compound, space group, method, remark, magnetic moment per atom [μ_B/atom]
ReV8RuCu6O32, "C2/m, No. 12", r2SCAN+U+rVV10, the magnetic order is undecided, 0.02
AlPrLi2O4, "I-42m, No. 121", r²SCAN, 4f moments left out, 0.00
PdBa2I2, "P-3m1, No. 164", r2SCAN+rVV10, -, 0.00
ScCsO2, "R-3m, No. 166", r2SCAN+rVV10, -, 0.00
Nb4O11, "C2, No. 5", r²SCAN, -, 0.00
SrLu2Y9Zn2S10, P4/nmm, r²SCAN, -, 0.00
Zn3Zr2Li, "P4332, No. 212", r²SCAN, -, 0.39
Ga9Pt2Y3, "Immm, No. 71", r²SCAN, -, 0.00